zinc-blende GeSi, Si interstitial, an ordered alloy, charge +1, spin 1/2, about C1 symmetry, nucleus: Ge with 5 Si at 2.39 to 2.76 Å and 2 Ge at 2.49 to 2.77 Å, part of the defect, 2.39 Å from the atom with the most spin / r2SCAN on HSE06 geometries (remark: this charge is never the stable one; sensitive to the k-mesh; rough, as it's sensitive to the k-mesh; the isotropic part lacks core polarization) / ⁷³Ge Fermi contact hyperfine interaction: 2.58 MHz / anisotropic ⁷³Ge hyperfine coupling constant b (A∥ = a + 2b): -5.65 MHz
reaction Ru(CH3)Cp(CO)2* + H* → Ru(CH3)(CO)2* + CpH* on Ru(0001) / RPBE//rev-vdW-DF2 (remark: this method puts whole depositions too far uphill) / reaction energy E_rxn, non-interacting separate adsorbates: -0.21 eV
Mg interstitial in a-LaAlO3, charge +2, mean over cells' lowest sites / r2SCAN meta-GGA (remark: a learned potential made the glass) / Bader effective charge of Mg, positive for electron loss: 1.75 e / total magnetic moment: 0 Bohr magnetons
Cl⁻ formation from gaseous TaFCl3 by electron-induced ion-pair dissociation, leaving TaFCl2⁺ / CCSD(T)//ωB97X-D3(BJ) (remark: not checked against measurements) / thermochemical threshold at 0 K: 8.44 eV